Computed values

scandium phosphate (ScPO4) (I-4) was studied in DFT (PBE), where its elastic constant C33 equals 65.48 GPa, its elastic constant C44 equals 18.97 GPa, its Poisson's ratio (Hill average) equals 0.354, its longitudinal speed of sound in a polycrystal equals 6.213 km/s, its transverse speed of sound in a polycrystal equals 2.954 km/s and its elastic Debye temperature equals 352.7 K. Within DFT (PBEsol), InGa2P3 (P3m1) is found to have an elastic constant C33 of 158.3 GPa, an elastic constant C44 of 38.38 GPa, a Poisson's ratio (Hill average) of 0.261, a Vickers hardness (empirical estimate) of 6.586 GPa, a longitudinal speed of sound in a polycrystal of 5.533 km/s and a transverse speed of sound in a polycrystal of 3.147 km/s. Rb2Sn2O5 (P4/mmm) was studied in DFT (PBE), where its elastic constant C33 equals 93.64 GPa, its elastic constant C44 equals 31.04 GPa, its Poisson's ratio (Hill average) equals 0.289, its longitudinal speed of sound in a polycrystal equals 4.730 km/s, its transverse speed of sound in a polycrystal equals 2.575 km/s and its elastic Debye temperature equals 332.8 K. Within DFT-LDA, Sr2TiBiO6 (P4/mmm) is found to have an elastic constant C33 of 308.4 GPa and an elastic constant C44 of 56.93 GPa. ordered GaTe0.5Se0.5 (R3m) was studied in PBE+D3(BJ), where its elastic constant C33 equals 35.93 GPa, its elastic constant C44 equals 10.35 GPa and its Poisson's ratio (Hill average) equals 0.250. Within DFT (PBEsol), anatase TiO2 (I41/amd) is found to have an elastic constant C33 of 194.5 GPa, an elastic constant C44 of 46.00 GPa, a Poisson's ratio (Hill average) of 0.363, a longitudinal speed of sound in a polycrystal of 8.316 km/s, a transverse speed of sound in a polycrystal of 3.853 km/s and an elastic Debye temperature of 574.3 K. Experiment gives TiO2 (phase not stated) a Poisson's ratio of 0.28 (polycrystal, 298 K) and a transverse speed of sound of 5.15 km/s (isotropic average). Experiment gives TiO2 (rutile, P42/mnm) a longitudinal speed of sound of 9.26 km/s (polycrystal, Hill average from single-crystal data) and a Debye temperature of 784.4 K (298 K, from elastic constants, Hill average of single-crystal elastic constants, ultrasonic pulse). Within DFT (r2SCAN), SiSn (P3m1) is found to have an elastic constant C33 of 146.6 GPa, an elastic constant C44 of 32.83 GPa, a Poisson's ratio (Hill average) of 0.229, a Vickers hardness (empirical estimate) of 6.342 GPa, a longitudinal speed of sound in a polycrystal of 5.157 km/s and a transverse speed of sound in a polycrystal of 3.059 km/s. silver chloride (AgCl) (P63mc) was studied in GFN1-xTB (tight binding), where its elastic constant C33 equals 55.42 GPa and its elastic constant C44 equals 4.86 GPa. Within rev-vdW-DF2, SnBrI (P3m1) (lattice parameters set to PbBrI values) is found to have an elastic constant C33 of 13.29 GPa and an elastic constant C44 of 5.77 GPa. Within DFT (PBEsol), CuAlTe2 (I-42d) is found to have an elastic constant C33 of 79.69 GPa, an elastic constant C44 of 34.47 GPa, a Poisson's ratio (Hill average) of 0.307, a longitudinal speed of sound in a polycrystal of 4.149 km/s, a transverse speed of sound in a polycrystal of 2.189 km/s and an elastic Debye temperature of 243.4 K. As measured, it has a Debye temperature of 303 K (chalcopyrite). CdSnO2 (P4/mmm) was studied in DFT (PBEsol), where its elastic constant C33 equals 196.1 GPa, its elastic constant C44 equals 33.18 GPa, its Poisson's ratio (Hill average) equals 0.365, its longitudinal speed of sound in a polycrystal equals 4.774 km/s, its transverse speed of sound in a polycrystal equals 2.203 km/s and its elastic Debye temperature equals 303.3 K. ReSTe (P-6m2) was studied in PBE+D3(BJ), where its elastic constant C33 equals 68.93 GPa, its elastic constant C44 equals 26.06 GPa and its Poisson's ratio (Hill average) equals 0.313. Within DFT (PBEsol), ordered Mg0.5Zn0.5Se (R3m) is found to have an elastic constant C33 of 97.31 GPa, an elastic constant C44 of 15.92 GPa and a hole mass (harmonic mean over directions) of 0.300 m_e. InGa5As6 (P3m1) was studied in DFT (r2SCAN), where its elastic constant C33 equals 157.6 GPa, its elastic constant C44 equals 34.55 GPa, its Poisson's ratio (Hill average) equals 0.243, its Vickers hardness (empirical estimate) equals 6.422 GPa, its longitudinal speed of sound in a polycrystal equals 4.847 km/s and its transverse speed of sound in a polycrystal equals 2.823 km/s. stishovite (SiO2) (P42/mnm) was studied in DFT-LDA, where its elastic constant C33 equals 741.9 GPa, its elastic constant C44 equals 251.9 GPa, its Poisson's ratio (Hill average) equals 0.215, its longitudinal speed of sound in a polycrystal equals 11.86 km/s, its transverse speed of sound in a polycrystal equals 7.144 km/s and its elastic Debye temperature equals 1190 K. Measurements on it find a C33 of 776 GPa (stishovite (rutile structure), 298 K), a C44 of 252 GPa (stishovite (rutile structure), 298 K), a Poisson's ratio of 0.217 (stishovite, 298 K, isotropic aggregate average from single-crystal elastic constants), a longitudinal speed of sound of 11.78 km/s (stishovite, polycrystal, 298 K, ultrasonic interferometry), a transverse speed of sound of 7.12 km/s (stishovite, polycrystal, 298 K, ultrasonic interferometry) and a Debye temperature of 1152 K (stishovite, 298 K). CdZnSe2 (P3m1) (on the lattice of CdZnS2) was studied in DFT (PBE), where its elastic constant C33 equals 137.5 GPa, its elastic constant C44 equals 7.07 GPa, its Poisson's ratio (Hill average) equals 0.458, its longitudinal speed of sound in a polycrystal equals 4.085 km/s, its transverse speed of sound in a polycrystal equals 1.135 km/s and its elastic Debye temperature equals 135.4 K.